Simulation summary

Compound, System, Theory, Remark, Coverage-induced change in adsorption energy from the clean surface (positive if weaker) [eV]
CH2 adsorbed on Rh(111) precovered with 2.5 Me-amd per nm², "1.57 nm² cell, Me-amd: N,N'-dimethylacetamidinate", RPBE//rev-vdW-DF2, the same calculation in rev-vdW-DF2 missed its lab check on clean surfaces; the clean surface's cell may differ in width, 0.28